Calculated properties

We ran r2SCAN meta-GGA on TlAg3O3 in Pbcm, orthorhombic and found that its atomic volume is 16.0 Å³/atom.